[HSE06 + SOC] trigonal Bi4GeTe6S (space group No. 164), positive charge carriers (holes): S (900 K, doping 1e+18 cm⁻³) = -35 μV K⁻¹, S (900 K, doping 1e+19 cm⁻³) = 3 μV K⁻¹
[HSE06 + SOC] monoclinic La2O2(O2) (space group No. 12), positive charge carriers (holes): peak relaxation-time-normalized power factor at 300 K = 23 ×10¹⁰ W/(m K² s), peak relaxation-time-normalized power factor at 600 K = 35 ×10¹⁰ W/(m K² s), peak relaxation-time-normalized power factor at 900 K = 38 ×10¹⁰ W/(m K² s)
[r²SCAN] orthorhombic LiBa4AuO6 (space group No. 63): magnitude of the Au quadrupole coupling constant = 409 MHz, position of the highest-frequency peak in the gold NQR spectrum = 209 MHz
[r²SCAN] monoclinic OsAsSe (space group No. 14), 189Os Mössbauer spectrum: signed quadrupole coupling constant (QCC) of Os = -11.05 mm/s, Vzz at the Os nucleus = -15.5 ×10²¹ V/m², ηQ(Os) = 0.18
[GW (G0W0@r2SCAN)] tetragonal KAgSe (space group No. 129): theoretical band gap Eg = 1.86 eV
[r²SCAN] tetragonal Ta4Nb3Pt (space group No. 123): Vzz at the Ta nucleus = 1.59 ×10²¹ V/m², ηQ(Ta) = 0.19, magnitude of the Ta quadrupole coupling constant = 122 MHz, position of the highest-frequency peak in the tantalum NQR spectrum = 26.0 MHz, Vzz at the Pt nucleus = 29.6 ×10²¹ V/m², ηQ(Pt) = 0.00
[r²SCAN] hexagonal Zr3PdPtAuZn3 (space group No. 174), 197Au Mössbauer spectrum: QS(Au) = 2.10 mm/s, Vzz at the Au nucleus = 19.8 ×10²¹ V/m², ηQ(Au) = 0.00
[r2SCAN + SOC] monoclinic Mg2CrNb2O8 (space group No. 15): orbital moment μL of Cr for spins parallel to [−0.34 0 1] = -0.031 μ_B, orbital moment μL of Nb for spins parallel to [−0.34 0 1] = -0.002 μ_B, Nb orbital moment for magnetization along the b axis = -0.002 μ_B
[r²SCAN] hexagonal Zr3AuAl3Si2 (space group No. 189), 197Au Mössbauer spectrum: QS(Au) = -0.29 mm/s, Vzz at the Au nucleus = -2.74 ×10²¹ V/m², ηQ(Au) = 0.00
[r2SCAN+rVV10] monoclinic Cs3AuCl (space group No. 11): mean atomic volume = 54.1 Å³ per atom
[r²SCAN] hexagonal SrPt2B (space group No. 180): Vzz at the Pt nucleus = 25.8 ×10²¹ V/m², ηQ(Pt) = 0.96
[r²SCAN] zincblende MgS (remark: signs depend on the cell's orientation): linear electro-optic coefficient r41 = 0.26 pm/V
[r2SCAN+rVV10] NaHgScBr6 (space group P-31c): magnitude of the Hg quadrupole coupling constant = 15.2 MHz, position of the highest-frequency peak in the mercury NQR spectrum = 7.59 MHz
[r2SCAN + SOC] tetragonal YTiCo2 (space group No. 123): Y orbital moment for magnetization along the c axis = -0.009 μ_B, m_orb(Y) for M ∥ a = -0.008 μ_B
[r2SCAN+rVV10] monoclinic BaAg2GeSe2S2 (space group No. 5): rms vibrational amplitude of S in the a direction at 298 K = 0.122 Å, b-axis RMS displacement of S at 298 K = 0.112 Å, rms vibrational amplitude of sulfur in the c direction at 298 K = 0.108 Å
[HSE06 + SOC] monoclinic Mg3PtO2(BO3)2 (space group No. 12), positive charge carriers (holes): S (300 K, doping 1e+18 cm⁻³) = 667 μV K⁻¹, S (300 K, doping 1e+19 cm⁻³) = 471 μV K⁻¹, S (300 K, doping 1e+20 cm⁻³) = 289 μV K⁻¹, S (300 K, doping 1e+21 cm⁻³) = 142 μV K⁻¹
[r²SCAN] hexagonal Fe3Al2Ge (space group No. 194), neutral vacant Al site, Al-rich (remark: ends as another defect, in which one Fe atom has moved into the empty site): total moment difference (final − initial) = 6.5 μ_B
[r2SCAN + SOC] orthorhombic BiInO3 (space group No. 54): Seebeck coefficient Sa of the undoped material at 900 K = -668 μV K⁻¹, Seebeck tensor component Sbb at 900 K without doping = -730 μV K⁻¹, intrinsic c-axis thermopower at 900 K = -943 μV K⁻¹
[r²SCAN] orthorhombic La4Sb3O4 (space group No. 38): luminous transmittance of a 10 nm thick film = 61 %
[r²SCAN] orthorhombic Ca8Zn2In (space group No. 44): Vzz at the Zn nucleus = 1.13 ×10²¹ V/m², ηQ(Zn) = 0.80, magnitude of the Zn quadrupole coupling constant = 3.34 MHz, position of the highest-frequency peak in the zinc NQR spectrum = 0.915 MHz, Vzz at the In nucleus = -7.10 ×10²¹ V/m², ηQ(In) = 0.08
[r2SCAN + SOC] NbNi14Zn (space group P4/mmm): magnetocrystalline anisotropy constant = 0.43 MJ/m³, magnetic anisotropy energy (MAE) = 0.040 meV per magnetic atom, anisotropy field Ba = 2.3 T, dimensionless magnetic hardness (κ) = 1.59, upper limit of the energy product = 43 kJ/m³
[r²SCAN] tetragonal Zr2CrPt9 (space group No. 123): magnitude of the Cr quadrupole coupling constant = 7.76 MHz, position of the highest-frequency peak in the chromium NQR spectrum = 3.88 MHz
[r2SCAN + SOC] hexagonal BeS (space group No. 186), positive charge carriers (holes): S (600 K, doping 1e+18 cm⁻³) = 667 μV K⁻¹, S (600 K, doping 1e+19 cm⁻³) = 469 μV K⁻¹, S (600 K, doping 1e+20 cm⁻³) = 281 μV K⁻¹, S (600 K, doping 1e+21 cm⁻³) = 121 μV K⁻¹
[r2SCAN with HSE06 band edges] orthorhombic Ba4Ti3O10 (space group No. 42), native O interstitial, in the growth that favours it most: formation energy in the +4 charge state with the Fermi level at the valence band maximum = 1.46 eV, formation energy in the +3 charge state with the Fermi level at the valence band maximum = 1.24 eV, formation energy in the +2 charge state with the Fermi level at the valence band maximum = 1.18 eV
[r²SCAN] CeSm4N5 (space group I4/m): ΔEf = -1.75 eV atom⁻¹
[HSE06 + SOC] monoclinic Ba2ZnAsN (space group No. 11): Seebeck coefficient S of the undoped material at 600 K = 444 μV K⁻¹
[r²SCAN] monoclinic La6Rh2Ir (space group No. 14), 193Ir Mössbauer spectrum: QS(Ir) = -1.69 mm/s, Vzz at the Ir nucleus = -9.57 ×10²¹ V/m², ηQ(Ir) = 0.96
[r²SCAN] triclinic CuMnIrO6 (space group No. 2): θCW = -198 K
[DD-RSH-CAM] monoclinic Na2Ge3P3 (space group No. 12), interstitial H atom: charge-state transition level (+1/−1) referenced to the VBM = 1.56 eV, charge-state transition level (+1/−1) under the CBM = 0.34 eV
[r2SCAN + SOC] γ-GaSe (space group No. 160): Seebeck coefficient S of the undoped material at 600 K = -200 μV K⁻¹
[HSE06 + SOC] In0.25Al0.5Ga0.25N/In0.0625Ga0.9375N heterojunction grown on GaN(0001) (remark: this method failed a lab check: barrier for holes): VBO (In0.25Al0.5Ga0.25N relative to In0.0625Ga0.9375N) = -0.180 eV
[r²SCAN] InP–a-Al0.7Si0.3O1.65 interface (remark: a learned potential made the glass; this method failed its lab check): dielectric film density = 2.523 g/cm^3, electronic dielectric constant of the gate insulator = 2.377